Simulation summary

- Hf2TeSe [Pc]: hybrid DFT (HSE06) (remark: doubtful: it includes the strain energy of another functional's geometry) energy of mixing from HfSe and HfTe in the I41md structure 65.56 meV/atom
- Hf4Te3Se [C2]: optB88-vdW (remark: doubtful: it includes the strain energy of another functional's geometry) energy of mixing from HfSe and HfTe in the I41md structure 34.07 meV/atom